We ran rev-vdW-DF2//r2SCAN+rVV10 on Au(100) + 5.9 Br/nm² (adsorbed on the bare surface) (surface unit cell of 1.34 nm²) (remark: r2SCAN+rVV10 missed its lab check on level shifts) and found that its WF is 5.88 eV and its work function change upon surface modification is 0.57 eV.
When an epitaxial W film lattice-matched in plane to bare cubic TaN(100) (2-ML overlayer) is calculated with r2SCAN+rVV10 (remark: includes a change of the substrate itself; a soft, vacancy-free slab, unlike the real crystal; the slab's layers can slide, which moves energies by 0.2 eV), the electron work function is 4.22 eV, the nearest-neighbor distance from the first layer to substrate N is 2.19 Å, the atoms-in-molecules (AIM) charge per atom of the first layer is 0.05 e, the size of the outermost atomic layer's Hirshfeld spin moment, per atom is 0.41 Bohr magnetons and the surface-layer d-band centre with respect to the Fermi level is 0.12 eV.
When pseudomorphic Mo on Fe(100) (1 monolayer) is calculated with r2SCAN+rVV10, the electron work function is 4.58 eV, the nearest-neighbor distance from the first layer to substrate Fe is 2.52 Å, the atoms-in-molecules (AIM) charge per atom of the first layer is 0.05 e, the size of the outermost atomic layer's Hirshfeld spin moment, per atom is 0.27 Bohr magnetons and the surface-layer d-band centre with respect to the Fermi level is -0.16 eV.
We ran RPBE//r2SCAN+rVV10 on Mo(110) + 10.7 N/nm² (adsorbed on the bare surface) (surface unit cell of 0.84 nm²) (remark: a rebuilt layer, which a real surface needn't reach; r2SCAN+rVV10 missed its lab check on level shifts) and found that its WF is 4.22 eV and its work function change upon surface modification is -0.16 eV.